Formula, Symmetry, Functional, Remark, Ga2AlP3–Ga2AlAs3 mixing energy (Cc endmembers as reference) [meV atom⁻¹]
Ga4Al2As5P, "P1, no. 1", MS2, doubtful: it includes the strain energy of another functional's geometry, 4.257